- Br-covered Ir(100) at a coverage of 13.6 Br atoms/nm², starting from the clean surface, reaction 1/2 Br2(g) → Br(surface), 1.18 nm² supercell: RPBE//r²SCAN+rVV10 (remark: r2SCAN+rVV10 missed its lab check; a rebuilt layer, which a real surface needn't reach) cumulative average reaction energy up to this coverage, starting from zero -0.63 eV, ΔEr averaged over the coverage interval starting at 10.2 nm⁻² and ending at this coverage -0.08 eV
- gaseous In(O2CH)3, name: tris(formato)indium: binary-encounter-Bethe (BEB) theory on G0W0 levels//ωB97X-D3(BJ) (remark: not checked against measurements) total cross section for ionization by electron impact at 100 eV 18.6 Å², total cross section for ionization by electron impact at 200 eV 16.3 Å², total cross section for ionization by electron impact at 500 eV 10.3 Å², total cross section for ionization by electron impact at 1000 eV 6.48 Å²
- α-SiO2(0001) (quartz) with 9.7 geminal Si–OH groups per nm², Si atom (in Cl5Si2; bonded to 2 Cl and Si, and to O of the surface) of the adsorbed product of the step O-H* + Si2Cl6 → O-Si(SiCl3)Cl2* + HCl (SiCl3 = trichlorosilyl), 0.70 nm⁻² coverage: r²SCAN+rVV10 (remark: the product may have lower forms) d_Si-Cl 2.03 Å, silicon–silicon bond length 2.34 Å, length of the Si-O bond to the substrate 1.63 Å, height above the topmost non-hydrogen atom of the adsorbate-free surface 1.7 Å
- the aqueous cleavage of the Ga-O bond of Ga(OH)F(H2O)-OGa(OH)2(H2O) (a cluster model of Ga2O3) by H3PO4, 3 further explicit waters, etchant at 1 mol/L, a path on which the metal first binds the new group: ωB97M-V/SMD//B3LYP-D4 (remark: this method missed its lab check; the metal has fewer neighbors than in many solids, so may react far more easily than its film; the metal may hold too few waters; ωB97M-V's barriers on metals are below measured ones; forms with a further bridge, which can be much lower, were left out) maximum Gibbs energy rise from the reactants or any minimum to a later transition state at 25 °C 57.3 kJ mol⁻¹, log10(k_Eyring/s⁻¹) per bond at 25 °C with 1 mol/L etchant 2.7
- Si(100)-(2×1), with one H on each dimer atom, band of the C-C stretch of CH3 bonded to C (mixed with the symmetric N-C stretch of CH2 bonded to C and N; the 2nd highest in wavenumber of 3 such; one mode per cell) at the reacting site after the step Si-H* + Hf(NEt2)4 → Si-Hf(NEt2)3* + HNEt2, 1.2 nm² cell: rev-vdW-DF2 (remark: the product may have lower forms) harmonic vibrational frequency 984 cm-1
- lithium-doped ZnTe (F-43m) with a dopant concentration of 5.6×10²⁰ atoms/cm³ (3.12% of the zinc replaced), periodically repeated neutral impurity, at the pure host's r2SCAN+rVV10 lattice constants, SOC not included: TASK on r²SCAN geometries (remark: the same calculation in HSE06 missed its lab check) calculated energy gap change of the dopant-free host with an equal number of holes in a homogeneous neutralizing background 0.012 eV, increase in the optical gap ΔEg,opt (undoped host, equal hole density in jellium) 0.293 eV, Drude effective mass of the pure host with as many valence-band holes on a homogeneous negative background 0.520 mₑ, unscreened plasma energy of the undoped host at the same hole concentration with a jellium background 1.21 eV
- 4H-SiC (space group P63mc), substitutional Cl on the C site, polytype 4H, site C_h, q = -1, N_def = 1E20 cm^-3, T = 300 K, BTE-RTA, carrier scattering excluded: r²SCAN + T-matrix and Boltzmann transport (remark: this method missed its lab check on dopants that give free carriers; the defect's scattering is probably a little low) ν at 50% cumulative κL 2.6 THz, phonon mean free path (MFP) at which cumulative κ reaches 50% of the total 1700 nm
- hydroxylated monoclinic HfO2(-111), with 2.3 terminal OH and 2.3 bridging OH per nm², reaction O-H* + O-Mg(C5H5)* → (O)2Mg* + CpH (later ligand exchange; following O-H* + MgCp2 → O-Mg(C5H5)* + CpH; the grafted Mg is bonded to two O and one OH of the surface), 1.31 nm² cell: r²SCAN+rVV10 (remark: so low a frequency is only rough) saddle-point imaginary-mode frequency (lower bound) 103 cm-1